Computed values

CoNiCu, (100)-cut slab, approximately 12 Å in thickness, {0001}-oriented with respect to the parent hexagonal axes; RPBE; vacuum work function 5.07 eV
ZrSn₂S₆, 2D sheet; LAK; IP 7.15 eV
Sc₃CoC₄ (100) (space group Immm, #71), 8.4 Å thick layer; PET-OMat-S (machine-learned potential); E_surf 1.71 J m-2
BN, silicon substituting for nitrogen in a sheet, site fraction 1/16; HSE06@PBE; calculated largest Eg near the Fermi energy 2.570 eV; calculated energy gap between occupied and unoccupied states 1.998 eV; M_tot per cell 1 μ_B; maximum spin magnetic moment on a single atom 0.248 μ_B
HfMoN₂ (space group P-6m2, #187), neutral vacancy on the nitrogen sublattice (next to 3 Hf and 2 Mo), 32-atom cell, chemical potentials of the pure elements; SCAN (remark: doubtful: it includes the strain energy of another functional's geometry); E_f 2.10 eV
K₂Te (space group Fm-3m, #225); DFT (r2SCAN); enthalpy of formation -1.22 eV per atom
InGaZnO₄ (space group R3m, #160), neutral vacancy on the indium sublattice, simulation box of 28 atoms; DFT (PBEsol); mean outward displacement of first-shell atoms from the defect site 0.208 Å; maximum atomic displacement in the host lattice 0.281 Å
HfO₂ (010) (space group P2₁2₁2, #18), 7.7 Å thick layer; DFT (LDA) (remark: doubtful: it includes the strain energy of another functional's geometry); E_surf 3.01 J m-2
NbSi3C4 (space group P3m1), Al substituting for Si (site 2 of 3), 1 in 12; DFT (r2SCAN); lattice constant a 3.152 Å; lattice constant c 10.61 Å; mean dopant-site bond length (CN = 4) 1.995 Å; relative change in mean atomic volume 1.066 %
MgZr₃, (111)-cut slab, about 10 Å thick, with tin in place of the outermost magnesium; DFT (PBE); calculated energy gap 0.00 eV
BP (space group P-6m2), neutral B-on-P antisite (site 2 of 2), 36-atom cell; DFT (LDA) (remark: doubtful); M_tot per cell 0.141 μ_B; maximum spin magnetic moment on a single atom 0.042 μ_B
CaInAlO₄ (11-20) (space group R3m, #160), 5.1 Å thick layer; DFT (PBEsol); electron affinity 3.36 eV
Hf3CN2 (space group C2/m); PET-OMAD-S (machine-learned potential); enthalpy of formation -1.69 eV per atom
VPd₃Ni₂SiGe₂ (space group Pm, #6); SevenNet-l3i5 (machine-learned potential); bulk modulus K 175 GPa
Ca₂SbCl (11-20) (space group P3m1, #156), 6.9 Å thick layer; DFT (LDA) (remark: doubtful: it includes the strain energy of another functional's geometry); E_surf 0.62 J m-2
hexagonal WO₃ (space group P6/mmm, #191); HSE06@PBE; calculated lowest direct band-gap energy E_dir 2.939 eV [experimental value: WO3 (P21/c): smallest direct gap 3.5 eV (direct optical gap, photoelectrochemical)]
InS (space group P63/mmc), sheet, 4 layers; optB86b-vdW; IP 6.05 eV
HfZrSi₂ (space group P2₁/c, #14); DFT (PBEsol); density of electronic states g(E) within roughly 0.4 eV on either side of the Fermi level 0.291 states/eV per atom
TiSe (001) (space group Pnma, #62), 6.3 Å thick layer; DFT (LDA); calculated energy gap 0.00 eV
SeS₅ (space group P1, #1); PBE+D3(BJ) (remark: doubtful: the cell and its end members may not have kept one structure); mixing energy relative to Se and S in the P3121 structure 16.91 meV/atom
ZrGeTe₄ (space group Cmc2₁, #36), 2D sheet, 2 ML; PBE+D3(BJ); mean NN distance 2.743 Å; geometric thickness (center to center of the outermost atoms) 15.26 Å; mean layer spacing 7.858 Å
Li2TaSbO6 (space group R-3), (11-20) surface, 10.4 Å film; MACE-MPA-0 (machine-learned potential); E_surf 1.11 J m-2
Ti₃NbN₄ (space group Cmmm, #65); DFT (r2SCAN); density of electronic states g(E) within roughly 0.4 eV on either side of the Fermi level 0.427 states/eV per atom
β-InSe, 2D sheet, 2 ML; DFT (LDA); cleaving energy 0.16 J m-2